At the hybrid DFT (HSE06) level, a 2D sheet of In$_4$S$_5$Br (dopants far apart) shows a calculated widest gap near the Fermi level of 2.059 eV and a calculated gap between filled and empty levels of 0.336 eV.

At the DFT (PBEsol) level, the (001) surface of Co2Ag2Cu (space group C2/m) (11.0 Å film) shows a mean distance to the nearest neighbour of 2.457 Å, a distance between the film's outermost nuclei of 9.853 Å and a shortest distance between two atoms of 2.291 Å.

According to DFT (PBEsol), MgPt4NiPd3 (space group Fmm2) has a bulk modulus of 210 GPa.

According to r²SCAN+rVV10, Be substituting for Zn in spinel ZnGa2O4 (space group Fd-3m) (1 in 4) has a substitution energy of -1.41 eV.

According to revTPSS, Ba$_2$HfO$_4$(001) (space group I4/mmm) (thickness t = 20.0 Å) has an ionization potential of 3.72 eV.

At the DFT (PBEsol) level, MgGa$_2$SnN$_4$ (space group Pmm2) shows a volume of 12.6 Å³ per atom.

At the DFT (PBEsol) level, a lead atom occupying a magnesium lattice site (next to 8 Pt and 4 Zn) in Mg$_3$Pt$_4$Zn (space group C2/m) (1-in-12 replacement) shows a substitution energy of 2.11 eV.

At the DFT (r2SCAN) level, Mn substituting for Fe in V3Fe (space group Pm-3n) (1 in 8) shows a lattice constant a of 4.617 Å, a mean distance from the doped site to its 12 nearest neighbours of 2.583 Å and a change in volume per atom of 0.173 %.

At the DFT (r2SCAN) level, a neutral aluminum-on-silicon antisite in CoAlSi (space group F$\bar{4}$3m) (24-site supercell) shows a mean outward shift of the defect site's first shell of neighbours of 0.060 Å and a largest shift of a host atom of 0.060 Å.

At the DFT (r2SCAN) level, a neutral niobium-site vacancy in NbPtGe (space group P$\bar{6}$m2) (36-site supercell) shows a density of states within about 0.4 eV of the Fermi level of 0.537 states/eV per atom.

At the hybrid DFT (HSE06) level, LuCuSi (space group P6$_3$/mmc) shows a density of states within about 0.4 eV of the Fermi level of 0.232 states/eV per atom.

According to HSEsol+SOC, a hafnium atom occupying a niobium lattice site in beta-diniobium carbide (1-in-18 replacement) has a density of states within about 0.4 eV of the Fermi level of 0.368 states/eV per atom.

According to hybrid DFT (HSE06), a neutral Se-on-S antisite in Y6PSe3S2 (space group C2/m) (36-atom cell, from the pure elements) (remark: doubtful: it includes the strain energy of another functional's geometry) has a formation energy of 0.49 eV.

At the DFT (LDA) level, a neutral yttrium-on-indium antisite in B2 YIn (32-site supercell) shows a density of states within about 0.4 eV of the Fermi level of 0.800 states/eV per atom.

At the r²SCAN+rVV10 level, Sc$_4$Hf$_3$Zr$_3$Co$_4$ (space group P$\bar{1}$) shows a density of states within about 0.4 eV of the Fermi level of 1.060 states/eV per atom.

According to DFT (r2SCAN), a neutral iridium-site vacancy (site 3 of 3) in MnIr$_7$ (space group I4/mmm) (32-site supercell) has a density of states within about 0.4 eV of the Fermi level of 0.888 states/eV per atom, a net spin moment of the cell of 0.000 μB and a largest spin moment on one atom of 3.790 μB.

According to DFT (PBEsol), Hf$_3$Zr$_3$Ir$_4$Cu$_2$ (space group C2/m) (remark: doubtful: it relaxed to a cell whose proportions differ from the given one's by over 8%) has a formation energy of -0.64 eV per atom.

According to hybrid DFT (HSE06), CaMg$_3$(10$\bar{1}$1) (space group P6$_3$/mmc) (thickness t = 3.9 Å) has a work function of 3.15 eV.

At the r²SCAN+rVV10 level, an antimony atom occupying a germanium lattice site in L21 FeCo$_2$Ge (1-in-8 replacement) (remark: doubtful) shows a spin polarisation near the Fermi level of -11.64 %.

According to HISS, a bismuth atom occupying a nickel lattice site in Cr3Si-type V$_3$Ni (1-in-8 replacement) has a density of states within about 0.4 eV of the Fermi level of 0.647 states/eV per atom.

At the SG4 level, a germanium atom occupying a selenium lattice site (site 2 of 3) in ZrSe$_3$ (zirconium triselenide) (space group P2$_1$/m) (1-in-24 replacement) (remark: doubtful: it includes the strain energy of another functional's geometry) shows a substitution energy of 0.65 eV.

At the SevenNet-0 (machine-learned potential) level, a neutral titanium interstitial in Cs$_2$NaTiF$_6$ (space group Fm$\bar{3}$m) (30-atom supercell, referenced to the pure elements) shows a formation energy of 4.10 eV.

According to DFT (PBEsol), a neutral Co-on-Ge antisite in Co6BGe2 (space group P-62m) (27-atom cell, from the pure elements) has a formation energy of 0.75 eV.

According to rVV10, a 2D sheet of HfTaSnSe$_6$ (space group Cm) (2L) has a cleavage energy of 0.42 J/m².